Calculated properties

We ran DFT (PBE) on Na2Te (Fm-3m) (+2.4% uniaxial strain along [111], other dimensions held) and found that its mean nearest-neighbour distance is 3.192 Å, its min. Na–1NN distance is 3.192 Å and its largest Na–ligand distance in the first coordination shell is 3.240 Å. When NiPt (R-3m) ((0001)-plane biaxial strain: +2%, cell clamped out of plane) is calculated with DFT (PBE), the mean nearest-neighbour distance is 2.660 Å, the min. Ni–1NN distance is 2.660 Å and the largest Ni–ligand distance in the first coordination shell is 2.768 Å. When Li16Nb2N8O (R-3) ((0001)-plane biaxial strain: +1.6%, cell clamped out of plane) is calculated with DFT (PBE), the mean nearest-neighbour distance is 2.030 Å, the min. O–1NN distance is 1.951 Å and the largest O–ligand distance in the first coordination shell is 2.075 Å. When SnMoS4 (P2/m) (in the SnMoSe4 lattice) is calculated with rev-vdW-DF2, the mean nearest-neighbour distance is 2.478 Å and the mean distance d_avg of the 3 nearest atoms from the S site is 2.587 Å. We ran DFT (PBEsol) on CdSnO3 (R32) (+2.25% uniaxial strain along [1-100], other dimensions held) and found that its mean nearest-neighbour distance is 2.124 Å, its min. O–1NN distance is 2.074 Å and its largest O–ligand distance in the first coordination shell is 2.221 Å. We ran DFT (PBEsol) on Ru4Mo3 (R-3m) (in the Ru4Co3 lattice) and found that its mean nearest-neighbour distance is 2.557 Å and its mean distance d_avg of the 12 nearest atoms from the Mo site is 2.582 Å. We ran DFT (PBE) on manganous oxide (P4_2/mmc) (in the CuO lattice) and found that its mean nearest-neighbour distance is 1.959 Å and its mean distance d_avg of the 4 nearest atoms from the Mn site is 1.959 Å. We ran DFT (PBE) on Ni2GaAs (Pmc2_1) (shear strain of +4.5% between the [010] and [001] directions) and found that its mean nearest-neighbour distance is 2.360 Å, its min. Ga–1NN distance is 2.360 Å and its largest Ga–ligand distance in the first coordination shell is 2.603 Å. When YAg2 (I4/mmm) (shear strain of +1.5% between the [110] and [001] directions) is calculated with DFT (PBE), the mean nearest-neighbour distance is 3.024 Å, the min. Y–1NN distance is 3.059 Å and the largest Y–ligand distance in the first coordination shell is 3.096 Å. When wurtzite gallium(III) antimonide (-1.5% uniaxial deformation along [11-20], cell otherwise fixed) is calculated with DFT (PBEsol), the mean nearest-neighbour distance is 2.625 Å, the min. Ga–1NN distance is 2.625 Å and the largest Ga–ligand distance in the first coordination shell is 2.647 Å. When a 2D sheet of WV2S6 is calculated with DFT (PBE), the mean nearest-neighbour distance is 2.364 Å, the thickness excluding van der Waals radii is 3.083 Å, the lattice parameter along the a axis is 3.182 Å, the b lattice parameter is 16.56 Å and the mean distance d_avg of the 6 nearest atoms from the V site is 2.360 Å. When NiAgIn (P63/mmc) (on the lattice of NiCuIn) is calculated with DFT (PBE), the mean nearest-neighbour distance is 2.573 Å and the mean distance d_avg of the 11 nearest atoms from the Ag site is 2.731 Å. When a 2D sheet of plumbous chloride is calculated with DFT (PBE), the mean nearest-neighbour distance is 2.939 Å, the thickness excluding van der Waals radii is 2.982 Å, the lattice parameter along the a axis is 4.386 Å and the mean distance d_avg of the 3 nearest atoms from the Cl site is 2.939 Å. We ran PBE+D3(BJ) on ordered In0.75Ga0.25Se0.75S0.25 (P3m1) ((0001)-plane biaxial strain: -2.4%, cell clamped out of plane) and found that its mean nearest-neighbour distance is 2.557 Å, its min. S–1NN distance is 2.519 Å and its largest S–ligand distance in the first coordination shell is 2.519 Å. When InAl2P3 (I-4m2) (in the InAl2As3 lattice) is calculated with DFT (PBEsol), the mean nearest-neighbour distance is 2.493 Å and the mean distance d_avg of the 4 nearest atoms from the P site is 2.519 Å. When a 2D sheet of calcium diiodide is calculated with DFT (PBEsol), the mean nearest-neighbour distance is 3.110 Å, the thickness excluding van der Waals radii is 3.526 Å, the lattice parameter along the a axis is 4.438 Å and the mean distance d_avg of the 6 nearest atoms from the Ca site is 3.110 Å. We ran DFT (PBE) on ordered Mg1.5Cd1.5SnO4 (Pmm2) (in the Mg3Cd3Zn2O8 lattice) and found that its mean nearest-neighbour distance is 2.121 Å and its mean distance d_avg of the 6 nearest atoms from the Sn site is 2.267 Å. We ran DFT (PBE) on CaSeO4 (I41/a) (on the lattice of CaMoO4) and found that its mean nearest-neighbour distance is 1.823 Å and its mean distance d_avg of the 4 nearest atoms from the Se site is 1.684 Å. When Ti5CN4 (C2/m) (shear strain of +1.5% between the [001] and [010] directions) is calculated with r2SCAN meta-GGA, the mean nearest-neighbour distance is 2.104 Å, the min. C–1NN distance is 2.096 Å and the largest C–ligand distance in the first coordination shell is 2.123 Å. We ran DFT (PBE) on PbCdSeTe (R3m) ((10-10)-plane biaxial strain: +2.4%, cell clamped out of plane) and found that its mean nearest-neighbour distance is 3.018 Å, its min. Te–1NN distance is 3.065 Å and its largest Te–ligand distance in the first coordination shell is 3.309 Å. When ZrTi2N3 (Immm) (+1% biaxial strain in the (010) plane, other dimensions held) is calculated with DFT (PBE), the mean nearest-neighbour distance is 2.152 Å, the min. Zr–1NN distance is 2.195 Å and the largest Zr–ligand distance in the first coordination shell is 2.260 Å. We ran rev-vdW-DF2 on VSeTe (P-3m1) (on the lattice of MoSeTe) and found that its mean nearest-neighbour distance is 2.557 Å and its mean distance d_avg of the 6 nearest atoms from the V site is 2.595 Å. When K5CuSe3 (P-62m) (in the K5NaSe3 lattice) is calculated with r2SCAN meta-GGA, the mean nearest-neighbour distance is 2.911 Å and the mean distance d_avg of the 3 nearest atoms from the Cu site is 2.447 Å. We ran DFT (PBEsol) on MgCu2 (Fd-3m) (-2.25% biaxial strain in the (111) plane, other dimensions held) and found that its mean nearest-neighbour distance is 2.544 Å, its min. Cu–1NN distance is 2.399 Å and its largest Cu–ligand distance in the first coordination shell is 2.436 Å.